With r²SCAN, we obtain for Si_B-doped cubic BN (F-43m) at 6.25% B-site occupancy (5.3×10^21 cm^-3) (periodic impurity array (q = 0), undoped r2SCAN latt. params., site sym. -43m) (remark: not checked against measurements) an average Si nearest-neighbor distance of 1.685 Å, a displacement of the Si atom from its ideal lattice site of 0.00 Å and a mean radius R$_{1}$ of the replaced atom's first coordination shell in the dopant-free host of 1.563 Å.